PET-MAD-S 1.6 (machine-learned potential) gives AlBaSiF(100) surface (P4/nmm) (12.6 Å thick film) a surface energy σ of 0.8 J m⁻².